hexagonal WN (space group P-6m2) | r2SCAN | electronic DOS in a window of about ±0.4 eV centered on the Fermi energy: 0.495 states/eV per atom
monoclinic W2HfMoS4Se4 (space group Pm) | optB86b-vdW (remark: doubtful) | electronic DOS in a window of about ±0.4 eV centered on the Fermi energy: 0.320 states/eV per atom
ZrSSe (space group P-6m2), neutral Se vacancy, 24-atom cell | GFN1-xTB (tight binding) (remark: doubtful: it relaxed to a cell whose proportions differ from the given one's by over 8%) | electronic DOS in a window of about ±0.4 eV centered on the Fermi energy: 0.647 states/eV per atom
B2 LiMg | r2SCAN+D3(BJ) | electronic DOS in a window of about ±0.4 eV centered on the Fermi energy: 0.383 states/eV per atom
MnPd2 (space group Pnma), Co substituting for Mn, 1 in 8 | WC | electronic DOS in a window of about ±0.4 eV centered on the Fermi energy: 0.673 states/eV per atom | spin polarisation of the electronic states near the Fermi level: 25.30 % | total spin magnetic moment of the cell: 2.252 μ_B | largest local magnetic moment (spin contribution): 3.984 μ_B
Sn2Si4C5Ge (space group P3m1) | LDA | electronic DOS in a window of about ±0.4 eV centered on the Fermi energy: 0.114 states/eV per atom
GeGa2Sb2Te7 (space group P3m1) | r2SCAN+rVV10 | electronic DOS in a window of about ±0.4 eV centered on the Fermi energy: 0.297 states/eV per atom
cubic BaPtP (space group P213), Se_P, 1 in every 16 substituted | PBE+rVV10L | electronic DOS in a window of about ±0.4 eV centered on the Fermi energy: 0.392 states/eV per atom
CsCl-type LiHg (space group Pm-3m), Zr substituting for Li, 1 in 16 | r2SCAN | electronic DOS in a window of about ±0.4 eV centered on the Fermi energy: 0.373 states/eV per atom
rhombohedral Zr2Ti3N5 (space group R-3m), V_Zr⁰, 40-atom supercell | PBEsol | electronic DOS in a window of about ±0.4 eV centered on the Fermi energy: 0.349 states/eV per atom
tetragonal Mg2AsH (space group P4/mmm) | PBEsol | electronic DOS in a window of about ±0.4 eV centered on the Fermi energy: 0.070 states/eV per atom
trigonal Ge2SbGaTe5 (space group P3m1), In_Ge (site 1 of 2), 12.5% In-doped | LDA | electronic DOS in a window of about ±0.4 eV centered on the Fermi energy: 0.311 states/eV per atom